Computed values

Ir(111) (clean surface), surface Ir atom (bonded to 9 Ir, and to S of the adsorbate; 0.1 Å above the adsorbate-free surface's top heavy atom) beside intact adsorbed BuSH, areal coverage of 0.98 per square nanometer by r2SCAN+rVV10 → min. Ir-Ir bond distance 2.73 Å, maximum bond distance r_max(Ir–Ir) 2.77 Å, bond length between surface Ir and adsorbate S 2.31 Å